First-principles data

According to HISS, the magnesium-magnesium pair (Mg_{Si}–Mg_{Si}) in 4H-SiC (Si h site and Si k site, spin polarization 5 μB at q=+1, 4 μB at q=0, metastable atomic arrangement at q=0) (remark: the spin is unsure; such values missed their lab check) has a lattice relaxation energy in charge state +1, starting from the relaxed structure of charge state 0 of 0.36 eV, a Huang–Rhys factor S for relaxation in charge state +1 from the geometry of charge state 0 of 5.2, an energy of the effective phonon mode at charge +1, 1D configuration coordinate for the +1/0 transition of 61 meV, a lattice relaxation energy in charge state 0, starting from the relaxed structure of charge state +1 of 0.42 eV, a Huang–Rhys factor S for relaxation in charge state 0 from the geometry of charge state +1 of 5.7 and an energy of the effective phonon mode at charge 0, 1D configuration coordinate for the +1/0 transition of 67 meV. According to r2SCAN+rVV10, an isolated Mg adatom on F-terminated TiN(111) (a full F monolayer in place of the next N layer) (unreacted adsorbed state) (remark: this method missed its lab check; an idealized termination) has an adsorption energy relative to the isolated gas-phase atom (positive = exothermic) of 0.13 eV. At the PBE0-D3(BJ)/SMD//B3LYP-D4 level, Si–N bond cleavage in Si(NH₂)₂(OH)-NHSiH₃ (silicon nitride cluster model) via acid hydrolysis with aqueous H₃O⁺ (associative pathway, 4 additional explicit waters, etchant concentration 1 mol/L) (remark: this method missed its lab check) shows a ΔGRC relative to isolated reactants (T = 25 °C) of -27.9 kJ/mol, a first transition-state free energy referenced to the reactants at infinite separation (silicon–oxygen bond formation, 25 °C) of -3.0 kJ/mol, a relative free energy ΔG of the adduct IM1 at 25 °C (separated reactants taken as zero) of -23.3 kJ/mol, a Gibbs free energy change from the separated reactants to the second intermediate, an adduct, at 25 °C of -14.6 kJ/mol, a Gibbs energy of the third reaction intermediate (adduct) minus the summed Gibbs energies of the individual reactants at 25 °C of -70.1 kJ/mol and a TS4 Gibbs free energy w.r.t. reactants at infinite separation (Si–O bond making, 25 °C) of -13.7 kJ/mol. According to DD-r2SCAN, the scandium-hydrogen pair (Sc_{Hf}–Hᵢ) in ordered Hf₀.₅Zr₀.₅O₂ (space group Pc, #7) (ordered alloy, ground-state structure in each charge state) (remark: not checked against measurements) has a trap level Et − Ev (0/2-) of 4.60 eV, a linear pressure coefficient of ε(0/-2) − E_VBM of 9 meV/GPa and a pressure coefficient of EC − ε(0/-2) of 5 meV/GPa. At the HSE06-D3//r2SCAN+rVV10 level, Ta(NtBu)(NEt2)3 adsorbed on bare rutile TiO2(110) (adsorbed as the whole molecule, 0.65 per square nanometre) (remark: not checked against measurements; depends on the slab's thickness; at best metastable, as a reacted form is lower in r2SCAN+rVV10) shows an E_ads (negative for stable adsorption) of -1.85 eV. At the r2SCAN + T-matrix and Boltzmann transport level, a cobalt atom occupying a hafnium lattice site (Co_{Hf}) in baddeleyite-type HfO₂ (defects with charge -2 and 3 unpaired electrons, no phonon scattering by free carriers, mean over crystal directions) (remark: this method missed its lab check on dopants that give free carriers; the defect's scattering is probably a little low; leaves out scattering by the defect's spin or reorientation; the host's anharmonic force constants fit less well than usual) shows a κL at 300 K with 1 × 10¹⁷ defects/cm³ of 13.0 W/m-K, a κph (T = 300 K, n_def = 1 × 10¹⁸ cm⁻³) of 13.0 W/m-K, a κL at 300 K with 1 × 10¹⁹ defects/cm³ of 12.8 W/m-K, a lattice thermal conductivity at 300 K for a defect concentration of 1 × 10²⁰ cm⁻³ of 11.2 W/m-K and a κL at 300 K with 1 × 10²¹ defects/cm³ of 6.43 W/m-K. At the PBE0-D3(BJ)//ωB97X-D3(BJ) level, the gas-phase dissociative electron attachment e⁻ + Cu(nacnac)(CNMe) → Cu(nacnac) + CNMe⁻ (as loosely held pieces) (CNMe: methyl isocyanide, nacnac: N,N'-dimethyl-2,4-pentanediiminato) (remark: not checked against measurements) shows a thermochemical threshold at 0 K of 1.86 eV. At the DFT (PBEsol) level, interstitial F at the coherent interface of C54 TiSi2(001) with O-terminated α-quartz SiO2(0001) (one solute atom per 0.59 nm², matched at 1:1 surface cells, rotated by 0.1°, SiO₂ strained by -2.9% and -3.4%, with a the shortest axis and c the longest) (remark: the same calculation in r2SCAN missed its lab check; an idealized interface, with no sites tried inside the SiO2; the fracture surfaces are metastable; the conductor would break within itself first; the bare oxygen-rich face may have a lower form) shows a free-surface minus interface segregation energy per solute atom (Rice-Wang, negative = embrittling), with the solute on the TiSi₂ fracture surface of -1.87 eV. At the DFT (PBEsol) level, W diffusion along the coincidence interface of Ru(0001) with Ti(0001) (16:13 surface unit cells, twist angle 13.9°, in-plane strain in Ti of 2.2% and 2.2%) (remark: the same calculation in r2SCAN missed its lab check; an idealized interface; metastable, as the host can rebuild around the defect) shows a total activation energy for diffusion along [21̄1̄0] of 3.08 eV, a total activation energy for diffusion along [011̄0] of 3.08 eV, an activation energy difference relative to bulk diffusion, along the easiest direction of -2.48 eV and a lowest grain-boundary diffusion activation energy relative to bulk, including the segregation energy of -2.61 eV. According to optB88-vdW on rev-vdW-DF2 geometries, an ordered monolayer of the thiol C12H23F3S (R-SH → RS* + ½ H2, R = 12,12,12-trifluorododecyl) on clean Pt(111) (4.28 molecules/nm², 2 per cell) (remark: not checked against measurements) has a reaction energy per molecule relative to the uncoated surface and gas-phase molecules (negative = favorable) of -2.87 eV. According to ωB97M-V/C-PCM//B3LYP-D4, neutral Si–N hydrolysis of SiF₃-NHSiH₃ (Si3N4 cluster model) in water (no further explicit solvent waters, etchant at 1 M, associative pathway) (remark: this method missed its lab check; the change with temperature is unreliable; ωB97M-V's Si-N barriers are far below those from measured etch rates) has a base-10 logarithm of the per-bond Eyring rate (s⁻¹) in neat water at 80 °C of -3.3 and a base-10 logarithm of the per-bond Eyring rate (s⁻¹) in neat water at 160 °C of -1.2. According to HSE06 hybrid DFT, the boron-yttrium pair (B_{Si}–Y_{Hf}) in HfSiO₄ (space group I4₁/amd, #141) (charge -1, spin 1/2, about Cs symmetry, nucleus: O with 1 B at 1.49 Å and 2 Hf at 2.21 to 2.45 Å, 2.04 Å from the atom with the most spin) has an a_iso(¹⁷O) of -63.2 MHz, an A_dip(¹⁷O) (A∥ = A_iso + 2A_dip) of -77.4 MHz, a Voronoi atomic spin population ρ of 0.477 electrons, a site-projected net spin of s character (PAW sphere) of 0.011 electrons and a p-orbital spin population in the atom's PAW sphere of 0.404 electrons.